Simulation summary

A C atom (in C10H31N5Ta, which has no bond to the surface; bonded to 3 H and N; one of 10 alike) of reacted Ta(NMe2)5 (turned into C10H31N5Ta (with H from the slab, with no bond to the surface)) on β-Si3N4(0001) with 6.0 OH and 6.0 NH per nm² (coverage 0.67 per nm²) was studied in r²SCAN+rVV10 (remark: the surface is metastable, as it has a lower form; other products may be lower), where its min. C-H bond distance equals 1.09 Å, its longest C–H bond length equals 1.10 Å, its d_C-N equals 1.45 Å and its vertical offset Δz from the highest non-H atom of the pre-adsorption surface equals 5.1 Å. Within r²SCAN+rVV10, a C atom (bonded to 3 H and Al; one of 2 alike) of intact adsorbed AlMe2(OiPr) on bare m-ZrO2(-111) surface (adsorption density 0.75 nm⁻²) is found to have a min. C-H bond distance of 1.09 Å, a longest C–H bond length of 1.10 Å, a d_C-Al of 1.98 Å and a vertical offset Δz from the highest non-H atom of the pre-adsorption surface of 2.1 Å. A C atom (in C2H5; bonded to 2 H and C, and to Pd of the surface; one of 2 alike) of reacted GaEt3 (split into C2H5Ga (on Pd) and 2 × C2H5 (on Pd)) on bare Pd(111) (coverage 0.95 per nm²) was studied in r²SCAN+rVV10 (remark: other products may be lower), where its min. C-H bond distance equals 1.09 Å, its longest C–H bond length equals 1.10 Å, its d_C-C equals 1.51 Å, its length of the C-Pd bond to the substrate equals 2.05 Å and its vertical offset Δz from the highest non-H atom of the pre-adsorption surface equals 2.2 Å.